Calculated properties

rev-vdW-DF2 gives the reaction Mo((CH3)3CN)2Cl* → Mo((CH3)3CN)Cl* + (CH3)3CN* on Mo(110) (remark: the saddle has no imaginary mode on a rigid slab) a d_TS(Mo-N), breaking bond of 2.67 Å, a net QTAIM charge on the adsorbate in the transition state of -2.00 e and a ZPE(TS) − ZPE(reactant state) of -0.02 eV.